Computed values

| formula | system | theory | remark | binding energy per adsorbed H2O relative to the pristine film (negative for favorable binding) [eV] |
|---|---|---|---|---|
| a free-standing (010) film of 6 cation layers cut from non-polar orthorhombic (Pbcn) ZrO2 | indexed on a 5.0 × 5.6 × 5.2 Å cell, with 1 H2O taken up on each face per 26 Å² cell | HSE06 on r2SCAN+rVV10 geometries | the same calculation in r2SCAN+rVV10 missed its lab check; the Pbcn crystal isn't quite a minimum; the bare film is only metastable; it may have no barrier to the lower form; only metastable | -3.126 |